First-principles data

Task: estimate the HSE06 result for Li₄SeO₅ [C2/c, monoclinic].
Answer: energy of formation -1.65 eV per atom

Q: What does r²SCAN give for the Hf-Mn-Fe-Al compound HfMnFeAl [F-43m, cubic]?
A: The energy of formation is -0.22 eV per atom.

Q: What does r²SCAN+rVV10 give for RbAgO2 [Cmcm]?
A: The volume is 20.2 Å³ per atom.

Q: What does r²SCAN+rVV10 give for CoMnPN3 [Cc]?
A: The net moment is 0.00 μB per atom.

Q: What does HSE06 give for Li₂SrMgF₆ (lithium strontium magnesium fluoride) [R3, rhombohedral]?
A: The energy of formation is -3.47 eV per atom.

Task: estimate the r²SCAN result for Cs2NiBr6 [Fm-3m].
Answer: energy of formation -1.15 eV per atom

Task: estimate the GGA-PBE result for Rb₄ZrS₄ (rubidium zirconium sulfide) [P-42₁c, tetragonal].
Answer: density 2.88 g/cm³ and cohesive energy 3.76 eV/atom

Q: What does r²SCAN+rVV10 give for InGeTe [R-3m, rhombohedral]?
A: The energy of formation is -0.25 eV per atom.